{"formula": "m-HfO2", "case": "titanium-for-hafnium substitution next to a zirconium-for-hafnium substitution (Ti_Hf–Zr_Hf), charge +1, spin 1/2, about C1 symmetry, nucleus: Ti with 7 O at 1.88 to 2.24 Å, part of the defect, 2.06 Å from the atom with the most spin", "xc": "DD-PBE0 on HSE06 geometries", "remark": "transition-metal guests' couplings missed their lab check; much of the isotropic part may be the PAW potential's error; the orbital term is left out, and may be large", "⁴⁷Ti Fermi contact term a_iso [MHz]": 3.17}
{"formula": "hydroxylated α-cristobalite SiO2(101) (single silanols, 4.9 OH/nm²)", "case": "band of the C-C stretch of CH3 bonded to C (mixed with the antisymmetric N-C stretch of CH2 bonded to C and N; rock of CH3 bonded to C; one mode per cell) at the reacting site after the step O-SiMe3* + SiH2(NEt2)2 → O-SiH2(NEt2)* + SiMe3(NEt2) (earlier: SiMe3(NMe2) binds at O-H and loses NMe2 as HNMe2), 1.6 nm² per periodic cell", "xc": "r2SCAN+rVV10", "remark": "such values missed their lab check in r2SCAN+rVV10; the product may have lower forms", "harmonic frequency [1/cm]": 1075}
{"formula": "CH2C(ads) → CH2(ads) + C(ads) on Al-terminated Ni2Al3(10-11)", "xc": "RPBE//rev-vdW-DF2", "remark": "not checked against measurements", "ΔE of reaction with adsorbates at infinite separation [eV]": -0.37}
{"formula": "a-InGaZnO4 model prepared by cooling at 3 K/ps", "case": "Ga atom (bonded to 4 O; 3.88 Å from the defect) at interstitial H (charge +1; as a hydroxyl; nearest metals Ga at 2.2 Å, Zn at 2.4 Å, Zn at 2.4 Å, Zn at 2.5 Å and In at 2.7 Å)", "xc": "LAK on r2SCAN geometries", "remark": "such values missed their lab check; a learned potential made the glass", "C_Q (e²qQ/h) of ⁷¹Ga [MHz]": 11.6}